DFT results

Formula	Symmetry	Case	Method	Remark	Result
ZrWC2	P-6m2	-	PBEsol	-	N(E) within ~0.2 eV of E_F 0.175 states/eV per atom; arithmetic mean of the Voigt and Reuss shear moduli 163.6 GPa; aggregate Young's modulus Y (VRH) 417.1 GPa; c11 556.0 GPa; c12 193.2 GPa; c13 162.6 GPa
YbBiSb	Amm2	-	PBE	-	mean atomic volume 28.8 Å3/atom
SnGeS4	P2/m	sheet, 2 layers	PBE0@PBE	-	E_vac − E_VBM 7.40 eV
Cs4HfZrI7Br5	P1	-	PBEsol	-	mean atomic volume 39.8 Å3/atom
ThCr4Al8	I4/mmm	neutral thorium-on-aluminum antisite defect (ThAl) (12-fold site), 26-atom host supercell	PBEsol	-	mean outward relaxation of the nearest neighbours around the defect 0.082 Å; maximum atomic displacement in the host lattice 0.244 Å
HfGeSi2N4O2	P1	-	PBE	-	average distance from Hf to its 4 nearest neighbors 2.017 Å
BaPd2Bi2	P4/mmm	-	TPSS	-	N(E) within ~0.4 eV of E_F 0.574 states/eV per atom
LiNbO3-type MnSnO3	-	-	PBEsol	not the ground state	N(E) within ~0.4 eV of E_F 0.118 states/eV per atom; spin polarization P close to the Fermi level 71.41 %; highest spin moment of any atom 4.286 Bohr magnetons
ordered WS1.5Te0.5	P3m1	neutral tungsten-on-tellurium antisite defect (WTe), 24-atom host supercell	rev-vdW-DF2	-	mean outward relaxation of the nearest neighbours around the defect -0.098 Å; maximum atomic displacement in the host lattice 0.137 Å
SnCuO2	P4mm	sheet, thickness of 2 layers	PBE+D3(BJ)	-	average nearest-neighbor distance 2.020 Å; vertical height h between the lowest and highest atoms 5.929 Å; average interlayer distance d 4.380 Å
MgCdZnO3	P3m1	neutral vacant cadmium site (VCd) (site 1 of 2), 36-atom host supercell	r2SCAN	-	mean outward relaxation of the nearest neighbours around the defect 0.057 Å; maximum atomic displacement in the host lattice 0.102 Å
TlBiSeTe	R3m	neutral tellurium-on-selenium antisite defect (TeSe), 28-atom host supercell	WC	-	calculated maximum gap around the Fermi energy 0.270 eV; calculated E_LUMO − E_HOMO 0.270 eV